Simulation summary

Ca4Pd3Zn (space group Pmm2), on the lattice of Ca4Cu3Zn | PBEsol | calculated band gap 0.00 eV
MoTi2NbN4 (space group R3m) | PBEsol | calculated band gap 0.00 eV
CuAuInSn<sub>2</sub> (space group P3m1) | HISS | calculated band gap 0.00 eV
Pb<sub>2</sub>TeS (space group P4/mmm) | HSE06 | calculated band gap 0.49 eV
GeH<sub>3</sub>Cl (space group Cmc2<sub>1</sub>) | HSE12 | calculated band gap 6.54 eV
Co<sub>2</sub>PtAl<sub>3</sub> (space group Cmmm) | HISS | calculated band gap 0.00 eV
Nb<sub>2</sub>CSb MAX phase | PBEsol | calculated band gap 0.00 eV
Hf<sub>2</sub>TiSiO<sub>8</sub> (space group P2/m), at 9 GPa | PBEsol | calculated band gap 2.22 eV